First-principles data

When monoclinic Pd₇Pa₃P₄ in #12 is calculated with r2SCAN, the bulk modulus is 165 GPa.

We ran r2SCAN on monoclinic As₄Se₄ in #14 and found that its bulk modulus is 8 GPa.

We ran r2SCAN on tetragonal Pt₄Co₅ in #139 and found that its bulk modulus is 227 GPa.

We ran r2SCAN on trigonal AlFe₈Ta₂Ti in #156 and found that its bulk modulus is 162 GPa.

We ran r2SCAN on tetragonal MoHfN in #129 and found that its bulk modulus is 268 GPa.

We ran r2SCAN on monoclinic Zn₂Ca₆O in #14 and found that its bulk modulus is 28 GPa.

When tetragonal CdAg₂GeTe₄ in #82 is calculated with r2SCAN, the bulk modulus is 43 GPa.

We ran r2SCAN on hexagonal Ag₂Pd₃Ba in #191 and found that its bulk modulus is 92 GPa.